Calculations on a calcium-for-yttrium substitution complexed with a calcium-for-yttrium substitution (CaY–CaY) in cubic Y2O3 (charge -1, spin 1/2, on the Y site with 6 O at a mean 2.28 Å and the Y site with 6 O at a mean 2.28 Å, about C1 symmetry, nucleus: Y with 6 O at 2.25 to 2.29 Å, 2.29 Å from the atom with the most spin) with PBEsol on HSE06 geometries (remark: this charge is never the stable one; the isotropic part lacks core polarization) yield an isotropic hyperfine constant a of yttrium-89 of 6.30 MHz and an Y-89 axial HFCC b (A∥ = a_iso + 2b) of 0.16 MHz.